Calculated properties

Formula	Case	Method	Remark	Binding energy (positive if bound) relative to 3 separate atoms of interstitial H 5.1 Å into the GaN (Fermi level at the VBM of GaN) [eV]
Ga vacancy with added 3 H near the interface of Al$_{2}$SiO$_{5}$ on GaN(0001)	3.5 Å into the GaN from interface 1, the Ga face, (0001), of GaN against Al2SiO5	DFT-HSE06	one site in one model; the defect moves or rebonds away from this site; includes a wider rearrangement of the stack; an unsure charge correction; its depth differs with its charge; not checked against measurements	4.02